First-principles data

| Formula | Space group | Case | Functional | Remark | Result |
|---|---|---|---|---|---|
| BiBr3 | R-3, no. 148 | - | DFT (r2SCAN) | - | computed VBM–CBM gap 3.13 eV |
| CaY3 | P-6m2, no. 187 | (11-20) slab, t_film = 3.6 Å | PET-OMat-S (machine-learned potential) | doubtful: the cells may differ in a second way, such as a distortion that only some of them made, so their differences needn't come from the stated change | surface energy per unit area 0.89 J m⁻² |